| Formula | Symmetry | System | Functional | Volume [Å³/atom] |
|---|---|---|---|---|
| Mg<sub>2</sub>Hg<sub>2</sub>ZnTe<sub>5</sub> | R3m | R3m ordered phase, 25% dissimilar pairs | DFT-PBEsol | 32.8 |